Computed values

DFT (LDA) run on Co3AlGe2 [P6/mmm], on the lattice of SnCo3Ge2 finished: calculated E_gap = 0.00 eV